First-principles data

* tetragonal InNaTe2 (space group I4/mcm), on the r2SCAN+rVV10 structure: HSE06 with spin-orbit coupling calculated band gap 1.23 eV
* monoclinic MoCeO4Cl (space group Pc), on the r2SCAN+U structure: r2SCANh calculated band gap 1.93 eV